TcCdO4I in No. 12
functional: r2SCAN
m_e*[010]: 3.7 m0
effective mass of electrons at an angle of 6° to the crystallographic a axis: 5.0 m0
electron effective mass at 6° from the normal to the ab plane: 9.8 m0

ZrEr2Rb2S6 in No. 12
functional: r2SCAN+rVV10
m_e*[010]: 0.48 m0
effective electron mass along a*: 0.82 m0
electron effective mass along the c axis: 1.7 m0

Sn2Ni2NbLa in No. 31
functional: r2SCAN
electron effective mass along the c axis: 0.45 m0
effective mass of electrons along the crystallographic a axis: 0.79 m0
m_e*[010]: 2.5 m0

Hf2O9As2 in No. 12
functional: r2SCAN
m_e*[010]: 0.46 m0
m_e* (4° from a*): 0.61 m0
electron effective mass along a direction 4° from [001]: 1.0 m0

ScRb2Si4O10F in No. 87
functional: r2SCAN
m_e* in the ab plane: 0.53 m0
electron effective mass along the c axis: 0.50 m0

Mn4GeS8 in No. 22
functional: r2SCAN
effective mass of electrons along the crystallographic a axis: 0.62 m0
m_e*[010]: 0.78 m0
electron effective mass along the c axis: 1.9 m0

InSc2KS4 in No. 187
functional: r2SCAN
m_e* in the ab plane: 0.74 m0
electron effective mass along the c axis: 2.8 m0

NpFrTe2 in No. 194
functional: r2SCAN+rVV10
m_e* in the ab plane: 0.38 m0
electron effective mass along the c axis: 0.64 m0

Tl6O2Se in No. 157
functional: r2SCAN+rVV10
m_e* in the ab plane: 0.31 m0
electron effective mass along the c axis: 0.54 m0

V4SnO12 in No. 5
functional: r2SCAN
effective mass of electrons at an angle of 31° to the crystallographic a axis: 4.1 m0
m_e*[010]: 10 m0
electron effective mass at 31° from the normal to the ab plane: 11 m0

FeZnGe2O6 in No. 14
functional: r2SCAN+U
electron effective mass along a direction 23° from [001]: 0.31 m0
m_e* at 4° from [101]: 0.35 m0
m_e*[010]: 0.36 m0

C6H11NO2 in No. 2
functional: r2SCAN+rVV10
effective mass of electrons at an angle of 18° to the crystallographic a axis: 1.3 m0
m_e* at 15° from [11−1]: 4.9 m0
m_e* at 21° from [111]: 8.6 m0

AlMgRbS3 in No. 63
functional: r2SCAN
effective mass of electrons along the crystallographic a axis: 0.22 m0
electron effective mass along the c axis: 0.97 m0
m_e*[010]: 1.3 m0

UAu2K2Te4 in No. 12
functional: r2SCAN+rVV10
m_e*[010]: 2.6 m0
effective mass of electrons along the crystallographic a axis: 13 m0

InBiS3 in No. 62
functional: r2SCAN+rVV10
m_e*[010]: 0.25 m0
electron effective mass along the c axis: 0.41 m0
effective mass of electrons along the crystallographic a axis: 1.2 m0

Cs2NaHoI6 in I4/m
functional: r2SCAN+rVV10
m_e* in the ab plane: 2.2 m0
electron effective mass along the c axis: 1.1 m0

C9H12N2O3S in P-1
functional: r2SCAN+rVV10
electron effective mass m_e* (6° off the b-axis): 3.7 m0
m_e* (11° from a*): 11 m0
electron effective mass at 7° from the normal to the ab plane: 28 m0

Sr4HfN4 in P-1
functional: r2SCAN
electron effective mass at 29° from the normal to the ac plane: 0.32 m0
m_e* at 24° from [10−1]: 0.40 m0
m_e* at 5° from [111]: 0.48 m0

ordered Na0.5Li0.5TiO2 in No. 1
functional: r2SCAN+U
effective mass of electrons along the crystallographic a axis: 0.86 m0
m_e* at 11° from [01−1]: 1.6 m0
m_e* at 9° from [011]: 4.0 m0

C16H16Cl2N4 in No. 2
functional: r2SCAN+rVV10
electron effective mass along a direction 13° from [001]: 3.2 m0
electron effective mass at 16° from the normal to the ac plane: 7.2 m0
m_e* (15° from a*): 23 m0

MgNiCm2O6 in No. 148
functional: r2SCAN+U
m_e* in the ab plane: 2.6 m0
electron effective mass along the c axis: 1.7 m0

Sn2PtPdHf2 in No. 6
functional: r2SCAN
m_e* (19° from a*): 0.51 m0
m_e*[010]: 0.82 m0
electron effective mass along a direction 19° from [001]: 0.85 m0

AmLi3Br6 in No. 5
functional: r2SCAN+rVV10
m_e* at 9° from [101]: 5.8 m0
m_e*[010]: 16 m0

ScY3K4O8 in No. 166
functional: r2SCAN
m_e* in the ab plane: 0.84 m0
electron effective mass along the c axis: 0.88 m0

C10H16ClN3O3 in No. 2
functional: r2SCAN+rVV10
electron effective mass at 14° from the normal to the ac plane: 11 m0
electron effective mass along a direction 7° from [001]: 37 m0

C15H11CrNO3 in P-1
functional: r2SCAN+rVV10
m_e* at 6° from [1−10]: 5.9 m0
m_e* at 15° from [111]: 14 m0
electron effective mass along a direction 11° from [001]: 29 m0

V2Ti4O9 in No. 9
functional: r2SCAN+U
m_e* (2° from a*): 9.0 m0
electron effective mass along a direction 2° from [001]: 14 m0
m_e*[010]: 14 m0

Sn2BaO3 in No. 15
functional: r2SCAN
m_e*[010]: 0.38 m0
effective mass of electrons at an angle of 2° to the crystallographic a axis: 0.53 m0
electron effective mass at 2° from the normal to the ab plane: 11 m0

Y2AtBr2 in C2/m
functional: r2SCAN+rVV10
m_e*[010]: 1.1 m0
electron effective mass at 24° from the normal to the ab plane: 4.5 m0
m_e* at 2° from [10−1]: 11 m0

MnTb7Br12 in No. 148
functional: r2SCAN+rVV10
m_e* in the ab plane: 10 m0
electron effective mass along the c axis: 3.7 m0

Ni2CoBr6 in C2/m
functional: r2SCAN+U+rVV10
m_e*[010]: 3.4 m0
m_e* at 20° from [101]: 37 m0

K3Y2PuSe6 in C2/m
functional: r2SCAN+rVV10
m_e*[010]: 6.3 m0
effective mass of electrons at an angle of 8° to the crystallographic a axis: 29 m0